| formula | symmetry | case | method | remark | isotropic component of the tin-119 hyperfine tensor [MHz] | anisotropic ¹¹⁹Sn hyperfine coupling constant b (A∥ = a + 2b) [MHz] |
|---|---|---|---|---|---|---|
| rutile SnO2 | P42/mnm | Sc on Sn's site, charge 0, spin 1/2, about Cs symmetry, nucleus: Sn with 6 O at 2.05 to 2.07 Å, 4.84 Å from the atom with the most spin, mean of 2 alike | r²SCAN on HSE06 geometries | the isotropic part lacks core polarization | 33.2 | -0.46 |